First-principles data

(100) orthorhombic K2CdO2 surface in Pbcn, no. 60 by r²SCAN => ionisation energy 2.98 eV
(001) monoclinic USb2O6 surface in C2/m, no. 12 by r²SCAN+rVV10 => ionisation energy 6.03 eV